DFT results

[r2SCAN] ScGaO3 (space group Cm), -1.6% biaxial strain in the (010) plane: distance from gallium to the furthest atom in its first coordination sphere = 2.119 angstrom, lattice strain perpendicular to the (010) planes = 0.905 %
[PBE] gallium aluminum antimonide GaAl2Sb3 (space group #44), -2% [010] uniaxial strain: distance from gallium to the furthest atom in its first coordination sphere = 2.693 angstrom, average lateral strain = 0.469 %
[PBE] monoclinic gallium oxide, (001) biaxial strain, ε = +1%: distance from gallium to the furthest atom in its first coordination sphere = 2.124 angstrom, lattice strain perpendicular to the (001) planes = -0.565 %
[LDA] barium yttrium gallium telluride Ba2YGaTe5 (space group #36), -2.4% [001] uniaxial strain: distance from gallium to the furthest atom in its first coordination sphere = 2.708 angstrom, average lateral strain = 0.927 %
[PBE] Ga4NAs3 (space group #65), P = 12 GPa: distance from gallium to the furthest atom in its first coordination sphere = 2.724 angstrom, dilatation ΔV/V = -11.64 %
[PBEsol] Ba2GaTaO6 (space group P4/mmm), -1.2% biaxial strain in the (100) plane (remark: doubtful): distance from gallium to the furthest atom in its first coordination sphere = 2.077 angstrom
[r2SCAN] GaAl2Sb2As (space group #44), (001) biaxial strain, ε = +0.5%: distance from gallium to the furthest atom in its first coordination sphere = 2.656 angstrom, lattice strain perpendicular to the (001) planes = -0.469 %
[PBEsol] indium gold gallium phosphide In2AuGaP4 (space group #25), (100) biaxial strain, ε = -1.2%: distance from gallium to the furthest atom in its first coordination sphere = 2.391 angstrom, lattice strain perpendicular to the (100) planes = 1.101 %